tetragonal BeAl2SiAs4 (space group I-4, #82)
functional: r2SCAN
volume per atom: 21 Å3/atom

monoclinic MnSi2 (manganese disilicide) (space group C2/m, #12)
functional: r2SCAN
volume per atom: 12 Å3/atom

tetragonal ReTeSeCl4 (space group I-4, #82)
functional: HSE06+D3
volume per atom: 27 Å3/atom

monoclinic Sr3GeI2 (space group C2/m, #12)
functional: r2SCAN
volume per atom: 39 Å3/atom

triclinic Si2As2H7 (space group P-1, #2)
functional: r2SCAN
volume per atom: 17 Å3/atom

triclinic Zn4In3Ga3As6Te4 (space group P1, #1)
functional: r2SCAN+rVV10
volume per atom: 26 Å3/atom

trigonal Si30BC28N (space group P3, #143)
functional: r2SCAN
volume per atom: 10 Å3/atom

MoPt2-type WPt2
functional: r2SCAN
volume per atom: 15 Å3/atom

tetragonal KLaCo3Ge3 (space group P4/nmm, #129), non-spin-polarized
functional: r2SCAN+rVV10
volume per atom: 21 Å3/atom

tetragonal K2LiAg3Sb2S8 (space group P-4, #81)
functional: r2SCAN
volume per atom: 25 Å3/atom

rhombohedral Pb8Zr7TcO24 (space group R3, #146)
functional: r2SCAN
volume per atom: 14 Å3/atom

monoclinic Ba16AgAl6NbSb8S40 (space group Cm, #8)
functional: HSEsol
volume per atom: 26 Å3/atom

rhombohedral Ba2PbB6O12 (space group R-3, #148)
functional: r2SCAN
volume per atom: 13 Å3/atom

tetragonal Cd2GeS4 (space group I-4, #82)
functional: r2SCAN
volume per atom: 24 Å3/atom

rhombohedral CsRb2Bi2Ta3O12 (space group R-3m, #166)
functional: r2SCAN
volume per atom: 20 Å3/atom

trigonal Ir5Cu3Ga12 (space group P3m1, #156), non-spin-polarized
functional: r2SCAN
volume per atom: 16 Å3/atom